1. Al7 B1 N8 (Cm, no. 8), tantalum at the aluminum position, ordered compound, not a random alloy, Wyckoff site 4b, 4 × N at d_avg = 1.90 Å: r²SCAN (remark: this charge state isn't settled) Q_Bader(Ta), q = -2 1.33 e
2. 4H-silicon carbide, beryllium–phosphorus defect pair (Be_{Si}–P_{Si}), 4H polytype, charge -1, Cs symmetry, atom: the defect's P, with 4 C as neighbours: RPBE at r2SCAN's lattice highest local vibrational mode (LVM) frequency with only this atom allowed to move 535 cm-1
3. amorphous In-Zn mixed oxide with a molar In-to-Zn ratio of 5:1, metal atom (of those within 4 Å) whose 1s level changes most at interstitial H (charge +1): HSE06 ΔSCF on r2SCAN geometries (remark: not checked against measurements; a learned potential made the glass; without the cell's charged background, about 0.2 eV higher per unit of positive charge; some sites include a lasting rearrangement of the glass) average Zn 2p binding energy shift for 7 sites occupied by Zn, with respect to the Zn average in the defect-free film 0.19 eV, minimum Zn 2p core-level binding-energy shift over 7 Zn sites (relative to the Zn mean in the defect-free film) -0.38 eV, E_b(Zn 2p, highest of 7 Zn sites) − E_b(Zn 2p, defect-free film mean) 0.59 eV
4. HfO₂ (hafnium oxide) (Pca2₁, no. 29), tungsten at the hafnium position, charge -1, spin 3/2, about C1 symmetry, nucleus: Hf with 7 O at 2.05 to 2.27 Å, 3.4 Å from the atom with the most spin: r2SCAN on HSE06 geometries (remark: the electron may be partly the host's own) atomic spin population (Voronoi partitioning) 0.013 electrons
5. substitutional Mg at the Al site of the Σ5 (310)[001] symmetric tilt grain boundary in CsCl-type RhAl, one solute per 0.84 nm² of boundary area: r²SCAN (remark: not checked against measurements) ΔW_sep per solute atom (Rice-Wang), solute at the most stable site of either fracture surface, negative for embrittlement -0.18 eV, change in the Griffith work of interfacial separation due to the solute (most stable site on either fracture surface) -0.03 J/m2, free surface segregation energy E_seg (bulk RhAl substitutional reference, solute in its lowest-energy site on either fracture surface, exothermic negative) -0.26 eV
6. wurtzite aluminum nitride (P6₃mc, no. 186), zinc–hydrogen defect pair (Zn_{Al}–Hᵢ), charge -1, spin 1/2, about Cs symmetry, nucleus: N with 3 Al at 1.84 to 1.88 Å, 1 Zn at 2.04 Å and 1 H at 2.07 Å, 2.07 Å from the atom with the most spin, mean of 2 alike: r2SCAN on HSE06 geometries (remark: this charge is never the stable one) atomic spin population (Voronoi partitioning) 0.084 electrons
7. α-cristobalite SiO2(101) with 4.9 single silanols per nm², band of the Hf-O stretch of O bonded to C and Hf (mixed with the skeletal bend at O bonded to C and Hf; rock of CH3 bonded to C; the higher in wavenumber of 2 such; one mode per cell) at the reacting site after the step O-H* + Hf(OEt)4 → O-Hf(OEt)3* + EtOH, 1.6 nm² cell: rev-vdW-DF2 (remark: such values missed their lab check in r2SCAN+rVV10; the product may have lower forms) harmonic vibrational frequency 536 cm-1
8. pristine GaN (101̄0) facet, C atom (in C3H7O; bonded to 3 H and C; C-C 1.53 Å) of reacted iPrOH (split into C3H7O (on Ga) and H (on N)), at a coverage of 1.01/nm²: r2SCAN ΔSCF on r2SCAN+rVV10 geometries (remark: not checked against measurements; other products may be lower) C 1s XPS binding-energy shift relative to C bonded to 3 H and C in gaseous propan-2-ol, mean over 2 such atoms -1.34 eV, initial-state part of the C 1s shift (relative to C bonded to 3 H and C in gaseous iPrOH, a mean over 2 such atoms) 0.42 eV, final-state (screening) part of the C 1s shift (relative to C bonded to 3 H and C in gaseous iPrOH, a mean over 2 such atoms) -1.76 eV